First-principles data

crystal	symmetry	case	functional	remark	result
GeSiC$_2$	Pmm2	-	DFT-r2SCAN	-	formation energy per atom 0.70 eV atom⁻¹
FrKGaAgCl$_6$	F-43m	-	DFT-PBEsol	doubtful	ε$_∞$ (isotropic average) 4.135; directionally averaged long-wavelength refractive index 2.034
C$_7$H$_6$N$_4$Se	P-1	-	rVV10	-	average volume per atom 10.8 Å³ per atom
Mg$_2$HgSnSe$_4$	Pmm2	-	MACE-MPA-0 (machine-learned potential)	-	formation energy per atom -0.71 eV atom⁻¹
Fe$_2$Co$_5$Ni$_5$	C2/m	-0.5% equibiaxial strain in (010)	DFT-HSE06	-	density of electronic states g(E) within roughly 0.4 eV on either side of the Fermi level 0.283 states/eV per atom; spin polarization near the Fermi level -27.44 %; largest on-site spin moment 3.323 μ_B
SnGe$_2$Br$_6$	C2/m	-	r²SCAN+rVV10	-	threshold energy for strong absorption (10 per micrometer) 3.246 eV; reflectivity at 589 nm 20.96 %; refractive index at 589 nm 2.689; optical extinction coefficient at a wavelength of 589 nm 0.001; refractive index at 193 nm 1.301; optical extinction coefficient at a wavelength of 193 nm 2.270
Y$_2$CoFeCSi$_2$	Cm	-	DFT-r2SCAN	-	formation energy per atom -0.68 eV atom⁻¹
Ge5MoRh4	P4/mmm	-	DFT-HSE06	without LO-TO splitting	maximum zone-center phonon frequency (no LO-TO splitting) 217 1/cm
ZrSn$_2$Se$_6$	P-31m	-	r²SCAN+D3(BJ)	-	unit-cell parameter a 6.633 Å; lattice constant c 6.279 Å; ρ 5.571 g/cm^3; average nearest-neighbor distance ⟨d$_{NN}$⟩ 2.711 Å
Sn$_3$Cu$_2$AgS$_8$	R-3m	-	DFT-PBEsol	without LO-TO splitting	maximum zone-center phonon frequency (no LO-TO splitting) 358 1/cm
HgZn$_3$S$_3$Se	P3m1	-	DFT-PBEsol	-	ρ 5.550 g/cm^3; average nearest-neighbor distance ⟨d$_{NN}$⟩ 2.366 Å; unit-cell parameter a 3.893 Å; lattice constant c 13.04 Å; ⟨d⟩ from the Hg site to its 4 NNs 2.573 Å
MnWCo3	Cc	-	PET-OMat-S (machine-learned potential)	-	bulk modulus B 186 GPa